According to PBEsol ΔSCF on HSE06 geometries, a Si atom (bonded to 1 H at 1.46 Å and 3 O at 1.61 to 1.62 Å; 2.6 Å into the amorphous SiO2 from the interface) in a stack of SiO$_{2}$ on (001) silicon (model 2) (remark: atoms' shifts narrowly missed their lab check; one small model of the interface; the frozen core made Si's shifts 12% too large in test molecules; includes this model's interface dipole) has a ΔE$_{B}$(Si 2p) referenced to the average line position inside the silicon of 2.82 eV, an initial-state contribution to the Si 2p core-level shift relative to the mean line inside the Si of 0.82 eV and a final-state screening component of the Si 2p XPS shift from the mean line in the bulk-like region of the Si of 2.00 eV.